Simulation summary

O vacancy near the o-HfO2(100)/a-Al2O3 interface, interface 1 + 0.8 Å into o-HfO2, 1 aluminum + 2 hafnium neighbours; TASK (remark: one site in one model; shallow levels aren't counted; a charge that is stable in HSE06 wasn't tried in r2SCAN); equilibrium defect charge state for EF at the orthorhombic HfO2 VBM: 2 e; lowest-energy charge state with the Fermi level at the conduction-band minimum of orthorhombic HfO2: -2 e